rhombohedral As4 Ga3 In2 N1 (space group R3m, rhombohedral) was studied in PET-MAD-S 1.6 (machine-learned potential) (remark: without LO-TO splitting), where its ω<sub>max</sub>(Γ) equals 583 1/cm.
trigonal ordered Mg<sub>0.5</sub>Zn<sub>0.5</sub>Te (space group P3m1, trigonal) was studied in PET-OMAD-S (machine-learned potential) (remark: without LO-TO splitting), where its ω<sub>max</sub>(Γ) equals 261 1/cm.
B2 MgAu was studied in r2SCAN+rVV10 (remark: without LO-TO splitting), where its ω<sub>max</sub>(Γ) equals 207 1/cm.
Within PBE+D3(BJ), rhombohedral ordered In<sub>0.5</sub>Ga<sub>0.5</sub>Te (space group R3m, rhombohedral) (remark: without LO-TO splitting) is found to have an ω<sub>max</sub>(Γ) of 240 1/cm.
Ga2PAs (space group P3m1) (-3% biaxial strain in the (10-10) plane, other dimensions held) was studied in DFT (PBEsol) (remark: without LO-TO splitting), where its ω<sub>max</sub>(Γ) equals 382 1/cm.
Within MACE-MPA-0 (machine-learned potential), ZrPt (space group Pm-3m) (remark: without LO-TO splitting) is found to have an ω<sub>max</sub>(Γ) of 88 1/cm.
hexagonal Ag1 Cu1 Eu2 P2 (space group P-6m2, hexagonal) was studied in MACE-MPA-0 (machine-learned potential) (remark: without LO-TO splitting), where its ω<sub>max</sub>(Γ) equals 300 1/cm.
tetragonal In1 N4 Sc2 Y1 (space group P4mm, tetragonal) (ε<sub>biax</sub> = -2.25% in the (001) plane) was studied in DFT (r2SCAN) (remark: without LO-TO splitting), where its ω<sub>max</sub>(Γ) equals 604 1/cm.
PbGa2H2 (space group P-3m1) was studied in DFT (PBEsol) (remark: without LO-TO splitting), where its ω<sub>max</sub>(Γ) equals 1329 1/cm.
Within PET-MAD-S 1.6 (machine-learned potential), tetragonal Ba3 Sn2 Te7 (space group I4/mmm, tetragonal) (remark: without LO-TO splitting) is found to have an ω<sub>max</sub>(Γ) of 196 1/cm.
Pb3C2Ge (space group P3m1) was studied in PET-OMAD-S (machine-learned potential) (remark: without LO-TO splitting), where its ω<sub>max</sub>(Γ) equals 476 1/cm.
Within PET-OMat-S (machine-learned potential), monoclinic Ge2 Si1 (space group C2/m, monoclinic) (pressurized to 8 GPa) (remark: without LO-TO splitting) is found to have an ω<sub>max</sub>(Γ) of 505 1/cm.